According to PET-MAD-S 1.6 (machine-learned potential), Al3As2Sb in Imm2 (strained +3.38% in shear between [100] and [001]) has a strain energy per atom of 4.429 meV atom⁻¹ and a shearing stress of 1.628 GPa.
At the PET-OMAD-S (machine-learned potential) level, Al4Ga2AsPSb4 in P3m1 ((0001) in-plane biaxial strain of -2.4%) shows a strain energy per atom of 11.71 meV atom⁻¹ and a mean in-plane stress (negative in compression) of -3.049 GPa.